DFT results

PBEsol predicts that tetragonal BaTiSO2 in P4/mmm has a volume of 15.8 Å³ per atom.

LDA gives a sheet of Bi3Se4 in R-3m (2 layers) a density of states within about 0.2 eV of the Fermi level of 0.351 states/eV per atom.

PBEsol predicts that Co substituting for Pd in PdGa5 in I4/mcm (1 in 4) has a lattice constant a of 6.347 Å, a lattice constant c of 9.880 Å, a mean distance from the doped site to its 10 nearest neighbours of 2.546 Å and a change in volume per atom of -2.230 %.

RPBE gives the (11-20) surface of BeGeAs2 in R3m (9.7 Å film) an ionization potential of 4.93 eV.

PW91 predicts that an atomically thin sheet of chromium(III) chloride (CrCl3) has an energy of formation of -1.27 eV per atom.

vdW-DF predicts that a neutral Ge interstitial in Mo2SiGe3 in Pmc21 (24-atom cell, from the pure elements) (remark: doubtful: it includes the strain energy of another functional's geometry) has a defect formation energy of 7.61 eV.

PBE gives a Ga atom occupying a Mg lattice site in tetragonal Be3MgO4 in I-42m (substituted fraction x = 1/8) a net spin moment of the cell of 0.996 μB and a largest spin moment on one atom of 0.129 μB.

r2SCAN gives cubic Au3Cu(111) in Pm-3m (9.2 Å thin film) (remark: doubtful) a density of states within about 0.2 eV of the Fermi level of 0.248 states/eV per atom.

PBEsol gives orthorhombic Ta3Hf4TiSi8 in Pmm2 (remark: doubtful: it includes the strain energy of another functional's geometry) an energy of mixing from Ta3Ti5Si8 and Ta3Hf5Si8 in the Pmm2 structure of 5.640 meV/atom.

LDA gives monoclinic PbGeSi6C6Sn2 in Pm (remark: doubtful: it includes the strain energy of another functional's geometry) an energy of formation of 0.31 eV per atom.

PBEsol predicts that the (111) surface plane of cubic tellurium (Te) in Pm-3m (10.9 Å thin film) has a mean distance to the nearest neighbour of 3.076 Å, a distance between the film's outermost nuclei of 9.129 Å and a shortest distance between two atoms of 3.075 Å.

PBEsol gives tetragonal BaNiS2 in P4/nmm a density of states within about 0.2 eV of the Fermi level of 0.462 states/eV per atom.

Experimentally, bulk SnTe (rock-salt, Fm-3m) has a band gap of 0.3 eV (0 K, direct). HSE06 gives the (001) surface of rock-salt SnTe in Fm-3m (9.4 Å film) a computed smallest direct gap of 0.512 eV.

r2SCAN+D3(BJ) predicts that LuScY2O6 in Cm (remark: doubtful: it includes the strain energy of another functional's geometry) has an energy of formation of -3.79 eV per atom.

PBE+D3(BJ) predicts that a Pb atom occupying a Ga lattice site in rhombohedral InGaSe2 in R3m (x_Pb = 14.3%) has a lattice constant a of 3.951 Å, a lattice constant c of 24.46 Å, a mean distance from the doped site to its 4 nearest neighbours of 2.888 Å and a change in volume per atom of 2.786 %.

PBEsol gives cubic IrSn2 in Fm-3m a density of states within about 0.4 eV of the Fermi level of 0.443 states/eV per atom.

PBE predicts that a neutral In vacancy in InGaAlN3 in Imm2 (30-atom cell, from the pure elements) (remark: doubtful: it includes the strain energy of another functional's geometry) has a defect formation energy of 4.99 eV.

r2SCAN gives trigonal Ti4Al2CN(11-20) in P-3m1 (6.1 Å thin film) a work function of 3.29 eV.

PBEsol gives tetragonal Cu2Mn2AsSb in P4mm (remark: not the ground state) a lattice constant a of 3.797 Å and a lattice constant c of 6.320 Å.

PBE gives a sheet of PdNb2Se6 an energy of formation of -0.71 eV per atom.

RPBE predicts that monoclinic magnesium metagermanate (MgGeO3) in C2/m has a mean electron mass of 0.33 electron masses.

TPSS predicts that As substituting for Ge (next to 1 Ge and 3 Si) in GeSi3 in P3m1 (1 in 9) has a computed gap between filled and empty levels of 0.000 eV.

PBE predicts that cubic Hg4TeSe3 in P-43m has an energy of formation of -0.18 eV per atom.

PBEsol predicts that orthorhombic Mg2Zn3O5 in Imm2 has an energy of formation of -1.97 eV per atom.